| compound | space group | theory | result |
|---|---|---|---|
| PbCrF<sub>4</sub> | #140 | r2SCAN+U | principal EFG component V<sub>zz</sub> at the Pb site 4.18 ×10²¹ V/m²; lead electric field gradient (EFG) asymmetry parameter 0.00; principal EFG component V<sub>zz</sub> at the Cr site 1.03 ×10²¹ V/m²; chromium electric field gradient (EFG) asymmetry parameter 0.75; Cr quadrupolar coupling constant C<sub>Q</sub> (absolute value) 3.73 MHz; frequency of the uppermost Cr NQR line 2.03 MHz |
| Y<sub>4</sub>IrTe | #62 | DFT (r2SCAN) | principal EFG component V<sub>zz</sub> at the Te site -8.33 ×10²¹ V/m²; tellurium electric field gradient (EFG) asymmetry parameter 0.71 |